Computed values

Zr2Sc6N7 [#225], element: Zr; r²SCAN, harmonic; r2SCAN rms vibrational amplitude of Zr per Cartesian direction at 298 K: 0.052 Å